thermal ALD of TiAl on Al-terminated γ-TiAl(110) from Ti(N(CH3)2)2Cl2, then Al(CH3)3, doses: 10 Pa for 2 s then 100 Pa for 10 s, with 5 s purges
functional: a mean-field microkinetic model on optB88-vdW//rev-vdW-DF2 (worse than guessing on published processes)
remark: this model missed its lab check; growth from the precursor alone may be false; the model has no sink for the precursor's carbon, so any that stays limits growth; saturation is unsure, as dense layers rebuild the surface; no growth of TiAl, with solid TiC favoured; that may be false, as this functional puts deposition too far uphill
net number of Al atoms deposited per unit area per cycle at 100 °C: 0.00 atoms/nm²
net number of Ti atoms deposited per unit area per cycle at 100 °C: 0.00 atoms/nm²

the gas-phase dissociative ionization e⁻ + GeMe2Cl → GeMeCl + CH3⁺ + 2 e⁻
functional: B2GP-PLYP-D3(BJ)//ωB97X-D3(BJ)
remark: not checked against measurements
thermodynamic energy threshold E_thr at 0 K: 11.47 eV

cubic Al3Sc (Pm-3m), isolated 1.89 nm thick (111) slab, 8 layers of atoms, upper face decorated with ordered fluorine adatoms (3.5 nm⁻²), J ∥ [10-1], T = 300 K
functional: r2SCAN
remark: not checked against measurements
width-normalized ballistic conductance at ΔEF = -0.2 eV: 9.26 G₀/nm
width-normalized ballistic conductance at ΔEF = -0.1 eV: 8.30 G₀/nm
width-normalized ballistic conductance at ΔEF = +0.1 eV: 8.39 G₀/nm
width-normalized ballistic conductance at ΔEF = +0.2 eV: 8.53 G₀/nm

polar orthorhombic (Pca21) HfO2 with B on 12.5% of the cation sites and compensating vacancies on 3.12% of the O sites, stress-free, one quasi-random Hf28B4O62 cell
functional: LDA
remark: not checked against measurements
bulk modulus (Voigt–Reuss–Hill average): 188 GPa
isotropic aggregate shear modulus, (GV + GR)/2: 86 GPa

a (001) superlattice of perovskite SrTiO3 and BaTiO3, 3 and 1 cation planes in turn, stress-free, space group Cm, pseudocubic axes a ≤ b, single domain at 0 K and fixed strain
functional: r2SCAN+rVV10 with PBEsol's Born charges and ε∞
remark: this method missed its lab check; functionals disagree over twofold along one direction; the cell is polar, so this may be a frozen ferroelectric's response; its symmetry isn't settled; omits the quantum motion that keeps real SrTiO3 non-polar
lowest principal static dielectric constant: 101
second-largest eigenvalue of the total (electronic + ionic) dielectric tensor: 217
static relative permittivity εr (maximum principal value): 275

gas-phase reaction [Hf(nPr)4]2 → 2 Hf(nPr)4
functional: ωB97M(2)//PBE0-D3(BJ)
remark: not checked against measurements
dissociation enthalpy at 298 K: 78.5 kJ/mol

tetragonal polymorph of Hf0.5Zr0.5O2 (P42/nmc) with germanium replacing 6.25% of the host cations, in-plane lattice fixed to the polar phase's (001) plane at +2% biaxial strain, most stable orientation of this phase, one Hf15Zr15Ge2O64 special quasirandom structure
functional: r2SCAN+rVV10
remark: not checked against measurements; the tetragonal cell is distorted, and is tetragonal only on average
direction-averaged optical permittivity: 4.74

one Ta atom on a free-standing trigonal-prismatic (1H) WS2 monolayer missing two adjacent S atoms from its upper face
functional: RPBE on r2SCAN+rVV10 geometries
remark: the same calculation in r2SCAN+rVV10 missed its lab check; the highest hop lies on one face, not in the crossing
energy at the penetration transition state, referenced to the free atom: -1.41 eV
transition-state energy of through-layer migration, adatom on the pristine layer as reference: 0.13 eV

a-SiO2 (normal density, bond-switching model), one triplet O2 molecule
functional: r2SCAN on r2SCAN+rVV10 geometries
remark: not checked against measurements; the glass is a bond-switching model; the search can miss sites where the gas takes an electron or reacts; in some cells a structure isn't fully relaxed
median over 5 cells of the minimum solution energy (relative to the free gas, negative if bound): -0.09 eV

H interstitial in amorphous In-Ga-Sn-O (In:Ga:Sn = 4:1:1), charge +1 (hydroxyl), O–In bond lengths 2.16, 2.20 and 2.48 Å, H to next O 1.73 Å
functional: r2SCAN
remark: a learned potential made the glass; this method's wavenumbers just missed their lab check
ω(O-H), harmonic stretch: 3128 1/cm
d(O–H): 0.995 Å
QB(H): 0.61 e

amorphous phase of In-Ga-Zn-O with 5:1:3 cation stoichiometry, In atom (bonded to 6 O at 2.13 to 2.39 Å), pristine, quenched model 2
functional: r2SCAN with semicore states
remark: such values missed their lab check, which had only other elements; a learned potential made the glass
¹¹⁵In NQCC (C_Q): -151 MHz

gaseous GaMe2(vinyl), name: dimethyl(vinyl)gallium
functional: r2SCAN-D4//ωB97X-D3(BJ)
remark: not checked against measurements; the ion is at best metastable
adiabatic electron affinity EA_ad: 0.14 eV
negative-ion vertical detachment energy: 0.82 eV

gas-phase ion-pair formation e⁻ + AlMe2(SiCl3) → AlMe2⁺ + SiCl3⁻ + e⁻
functional: r2SCAN-D4//ωB97X-D3(BJ)
remark: not checked against measurements
thermodynamic energy threshold E_thr at 0 K: 6.50 eV

gas-phase reaction SeH → Se + H
functional: ωB97M(2)//PBE0-D3(BJ)
bond dissociation enthalpy at 298 K: 313.8 kJ/mol

P42/nmc tetragonal HfO2, Tm on 12.5% of cation sites, compensating O vacancies on 3.12% of O sites, fully relaxed, single Hf28Tm4O62 SQS
functional: r2SCAN+rVV10
remark: the tetragonal cell is distorted, and is tetragonal only on average; the cell is held, and may deform if free; the atoms moved further after the cell was relaxed, which leaves some stress; nearer to cubic than to tetragonal
average Z*_Born(Tm): 3.96 e
average Z*_Born(Hf): 5.17 e
average Z*_Born(O): -2.59 e

Si28B24N54C8H10 model of amorphous SiBCN with 8 at.% hydrogen, reaction Si-N + H2 → Si-H + H-N of one molecule with one Si-N bond, at one 1.82 Å bond picked for a low transition state, with the attacked Si bonded to 4 N, and the leaving N to 1 B and 2 Si at angles of 78° and 136° to the bond, in the product
functional: r2SCAN+rVV10
remark: the glass is a bond-switching model; other bonds change too; the molecule splits at another bond first
distance of the departing nitrogen atom from the attacked silicon atom: 2.80 Å
interatomic distance from the attacked Si center to the attacking H of the reacting molecule: 1.48 Å
distance between the molecule's attacking and transferred hydrogen atoms: 1.27 Å
r(leaving N···transferred H): 1.06 Å

wurtzite AlN(0001) thin-film capacitor with its top and bottom Ir(001) electrodes shorted together, idealized single-domain stack with sharp interfaces, film of 8 cation planes, its in-plane lattice imposed on cubic close-packed Ir
functional: r2SCAN+rVV10
remark: this method missed its lab check; includes any change in the interface's bonding
electron barrier change ΔΦn upon polarization switching (away from the electrode minus toward it): -0.55 eV
n-type Schottky barrier shift for P away from the electrode relative to P toward it, rescaled to a thick ferroelectric layer: -0.54 eV
effective electrode screening length (λ_eff): -0.018 Å

[Ru(H2O)6]³⁺(aq) + C4H4O6²⁻(aq) ⇌ [Ru(C4H4O6)(H2O)4]⁺(aq) + 2 H2O, ligand, in any protonation state: L-tartrate
functional: PBE0-D3(BJ)/SMD//B3LYP-D4 with 12 explicit outer waters
remark: the same calculation in ωB97M-V/SMD missed its lab check; the method's mean absolute error on like measurements is 2.2 log units
log₁₀ K_bind (25 °C): 12.8

an adlayer of atomic I on Ni(111), 0.85 nm² cell
functional: RPBE//rev-vdW-DF2
remark: not checked against measurements
E_f per adsorbate at 1.2 nm⁻² (average, referenced to I2(g)): -1.50 eV
E_f per adsorbate at 2.4 nm⁻² (average, referenced to I2(g)): -1.47 eV
E_f per adsorbate at 3.5 nm⁻² (average, referenced to I2(g)): -1.45 eV
E_f per adsorbate at 4.7 nm⁻² (average, referenced to I2(g)): -1.44 eV
E_f per adsorbate at 5.9 nm⁻² (average, referenced to I2(g)): -1.18 eV
E_f per adsorbate at 7.1 nm⁻² (average, referenced to I2(g)): -0.94 eV

rock salt-type GaN:Lu (8.33% of cations), fully relaxed, single Ga44Lu4N48 SQS
functional: r2SCAN+rVV10
cell volume divided by the number of cation sites: 19.39 Å3

Si-terminated bare CoSi2(111) surface (outermost trilayer Si-Co-Si), O atom (in C2CoNO3; bonded to C; one of 2 alike) of reacted Co(CO)3(NO) (split into C2CoNO3 (on Co and Si) and CO (on Co)), θ = 0.91 nm⁻²
functional: r2SCAN+rVV10
remark: other products may be lower
interatomic distance between bonded O and C atoms: 1.14 Å
height relative to the topmost heavy atom of the surface before adsorption: 3.1 Å

ytterbium-doped ZrO2 in the polar Pca2_1 phase, Yb on 12.5% of cation sites with compensating V_O on 3.12% of O sites, zero stress, single Zr28Yb4O62 SQS, single domain, axis 1 ∥ long axis, axis 3 ∥ P (fluorite reference)
functional: r2SCAN
remark: not checked against measurements
elastic constant C44: 52 GPa
elastic constant C55: 58 GPa
elastic constant C66: 91 GPa

amorphous InGaZnO4, O atom (bonded to 1 In, 1 Ga and 2 Zn; 3.18 Å from the defect) at an O vacancy (charge +2; the missing O was bonded to 1 Ga and 2 Zn; nearest metals Zn at 2.0 Å, Zn at 2.0 Å, Ga at 2.6 Å, Ga at 2.9 Å and In at 3.7 Å)
functional: r2SCAN
remark: not checked against measurements; a learned potential made the glass; includes a lasting rearrangement of the glass; without the cell's charged background, about 0.2 eV higher per unit of positive charge; with the core hole its sign may differ
ΔEB(O 1s, initial state) with respect to the pristine-film O average: 0.55 eV
change in the atom's initial-state O 1s binding energy on introducing the defect: 0.10 eV

CrB-type GeSr, cell edges c, a, b in order of increasing length
functional: PBEsol + Boltzmann transport with electron-phonon scattering
remark: the same calculation in r2SCAN missed its lab check
electron-phonon resistivity at 295 K along [100]: 39.0 μΩ-cm
phonon-limited electrical resistivity along b at 295 K: 82.9 μΩ-cm
c-axis phonon-limited resistivity at 295 K: 21.3 μΩ-cm
phonon-limited ρ (295 K, from direction-averaged σ): 35.5 μΩ-cm
phonon-limited electron mean free path at 295 K, calculated as ρλ divided by the phonon-limited resistivity: 8.86 nm

CH3NCH2* dissociation to CH3NCH* + H* on Ni-terminated δ-Ni2Si(100) (cell axes ordered b < a < c)
functional: RPBE//rev-vdW-DF2
ETS − EIS, with the adsorbed reactant as initial state: 0.55 eV
TS energy vs. gas-phase reactant: -0.28 eV

the gas-phase reaction BiH2(vinyl) → BiH + C2H4
functional: transition-state theory on CCSD(T)//PBE0-D3(BJ)
remark: not checked against measurements; the products need a change of spin
log10(k∞/s⁻¹) at 200 °C: 0.1
log10(k∞/s⁻¹) at 300 °C: 2.4
log10(k∞/s⁻¹) at 400 °C: 4.0

gas-phase reaction Hf(CH3)2Cp2 + C6H5OH → Hf(OC6H5)(CH3)Cp2 + CH4, second reactant: a molecular model of a phenolic hydroxyl; surface modeled: an oxidised carbon mask, or a resist
functional: transition-state theory with Eckart tunneling on PBE0-D3(BJ)//ωB97X-D3(BJ)
remark: not checked against measurements
base-10 logarithm of the limiting high-pressure rate constant k∞ in cm³ molecule⁻¹ s⁻¹ at 100 °C: -20.0
base-10 logarithm of the limiting high-pressure rate constant k∞ in cm³ molecule⁻¹ s⁻¹ at 200 °C: -19.5
base-10 logarithm of the limiting high-pressure rate constant k∞ in cm³ molecule⁻¹ s⁻¹ at 300 °C: -19.1
base-10 logarithm of the limiting high-pressure rate constant k∞ in cm³ molecule⁻¹ s⁻¹ at 400 °C: -18.8

gaseous POCl3, name: phosphoryl chloride
functional: ωB97M-V//ωB97X-D3(BJ)
contribution of oxygen 2p atomic orbitals to the molecular orbital that loses an electron on vertical ionization: 63 %
contribution of chlorine 3p atomic orbitals to the molecular orbital that loses an electron on vertical ionization: 34 %
rms radius of the hole orbital for vertical ionization: 1.7 Å

interstitial H at a Σ11 (113)[1-10] symmetric tilt grain boundary in C1-structured NiSi2, Γ = 1/0.72 atoms/nm²
functional: r2SCAN
remark: not checked against measurements
interstitial segregation energy from bulk NiSi2 at the lowest-energy segregation site (negative if exothermic): -1.22 eV

Si dangling bond back-bonded to three O atoms near the Si(001)/SiO2 interface, model 2, 2.6 Å into the amorphous SiO2 from interface 1, total charge 0, reaction: Si-H + H′2 → Si-H′ + HH′
functional: HISS
remark: one path at one site in one model; the same calculation in HSE06 missed its lab check
E_rel of the initial state (ref. charge-neutral passivated site alone and free H2): 0.00 eV
transition-state energy ETS referenced to the isolated neutral passivated dangling bond and H2(g): 2.91 eV
energy of the reaction end point, taking the isolated charge-neutral passivated site plus H2(g) as zero: 0.04 eV

fivefold-coordinated site on ScF3(100), reaction Sc(CH3)* + F* + Al(CH3)3(g) → Sc(CH3)2* + AlF(CH3)2(g) at a top Sc atom (originally bonded to 5 F), cell area 1.62 nm²
functional: ωB97M-V//r2SCAN+rVV10
remark: not checked against measurements; a state may be metastable
ligand uptake energy (negative = exothermic): 1.27 eV

the gas-phase ligand exchange ZrCl4 + Si2H6 → ZrHCl3 + SiH3SiH2Cl
functional: transition-state theory with Eckart tunneling on PBE0-D3(BJ)//ωB97X-D3(BJ)
remark: not checked against measurements
base-10 logarithm of the limiting high-pressure rate constant k∞ in cm³ molecule⁻¹ s⁻¹ at 100 °C: -29.0
base-10 logarithm of the limiting high-pressure rate constant k∞ in cm³ molecule⁻¹ s⁻¹ at 200 °C: -25.9
base-10 logarithm of the limiting high-pressure rate constant k∞ in cm³ molecule⁻¹ s⁻¹ at 300 °C: -23.8
base-10 logarithm of the limiting high-pressure rate constant k∞ in cm³ molecule⁻¹ s⁻¹ at 400 °C: -22.4